First-principles data

When SrEuH2Cl2 [P4mm] is calculated with r2SCAN, the m_e* (∥ ab) is 0.52 m0 and the m_e* along c is 0.94 m0. We ran r2SCAN+rVV10 on CsDyMgTe3 [Cmcm] and found that its effective electron mass in the a direction is 0.23 m0, its m_e* along c is 1.0 m0 and its conduction-band effective mass along b is 1.5 m0. When Ag2BAsS4 [Pmn2_1] is calculated with r2SCAN, the m_e* along c is 0.35 m0, the effective electron mass in the a direction is 0.64 m0 and the conduction-band effective mass along b is 11 m0. When EuMn(CO3)2 [R-3] is calculated with r2SCAN+U, the m_e* (∥ ab) is 1.4 m0 and the m_e* along c is 2.5 m0. When CdZn4Te4Se [Imm2] is calculated with r2SCAN+rVV10, the conduction-band effective mass along b is 0.12 m0, the m_e* along c is 0.12 m0 and the effective electron mass in the a direction is 0.12 m0. We ran r2SCAN+rVV10 on Cs2Li3I5 [C2/m] and found that its conduction-band effective mass along b is 0.35 m0, its electron effective mass in a direction tilted 2 degrees from the a axis is 0.44 m0 and its conduction-band effective mass at 2° from the normal to the (001) plane is 0.62 m0. When Ga7S10 [R32] is calculated with r2SCAN, the m_e* (∥ ab) is 2.3 m0 and the m_e* along c is 0.56 m0. We ran r2SCAN on AgHgRhF6 [P-31c] and found that its m_e* (∥ ab) is 0.70 m0 and its m_e* along c is 0.71 m0. When Na3Rh3TiS8 [R-3m] is calculated with r2SCAN, the m_e* (∥ ab) is 0.45 m0 and the m_e* along c is 6.1 m0. We ran r2SCAN on K2Pd(SCN)4 [P21/c] and found that its electron effective mass along an axis tilted 9 degrees from [10−1] is 10 m0, its m_e* at 29° from the (100) plane normal is 22 m0 and its conduction-band effective mass along b is 26 m0. When Ba3W2O9 [R-3m] is calculated with r2SCAN, the m_e* (∥ ab) is 0.98 m0 and the m_e* along c is 1.8 m0. When Cs2Tl3AgF12 [R-3m] is calculated with r2SCAN, the m_e* (∥ ab) is 0.62 m0 and the m_e* along c is 0.72 m0.